First-principles data

bare RuAl(110), surface Al atom (bonded to 6 Ru and 4 Al, and to Ta of the adsorbate; level with the adsorbate-free surface's top heavy atom; one of 2 alike) beside reacted TaCl5 (split into Cl4Ta (on Al and Ru) and Cl (on Al and Ru)), coverage 1.00 per nm²; PBEsol ΔSCF on r²SCAN+rVV10 geometries (remark: its lab check passed, but had no case like this; other products may be lower); Al 2p3/2 BE shift from the substrate signal 0.31 eV
bare (0001) surface of α-Al2O3, surface Al atom (bonded to 6 O; 0.7 Å below the adsorbate-free surface's top heavy atom) beside reacted GeCl4 (split into Cl3Ge (on Al and O) and Cl (on Al)), surface concentration Γ = 0.73 nm⁻²; HSE06 ΔSCF on r²SCAN+rVV10 geometries (remark: its lab check passed, but had no case like this; other products may be lower); Al 2p3/2 BE shift from the substrate signal 0.08 eV